Computed values

We ran r2SCAN+rVV10 on a surface Ti atom (bonded to H and 9 Ti; 0.1 Å below the adsorbate-free surface's top heavy atom) beside reacted hexafluoroacetylacetone (enol) (split into C5HF4O2 (on Ti), 2 × F (on Ti) and H (on Ti)) on clean (0001) surface of titanium (surface coverage 0.84 nm⁻²) (remark: other products may be lower) and found that its bonded Ti–H distance is 1.83 Å, its shortest Ti–Ti bond is 2.73 Å and its longest Ti–Ti bond length is 2.94 Å.